DFT results

crystal	space group	system	theory	result
Al2B3As3Sb2	Imm2	-	PET-MAD-S 1.6 (machine-learned potential)	lowest q = 0 optical phonon frequency ν_opt (minus sign if imaginary) 61.00 cm^-1
Ni5Ir(10-10) surface	No. 189	15.0 Å thick film	PBEsol	surface energy per unit area 2.5 J/m2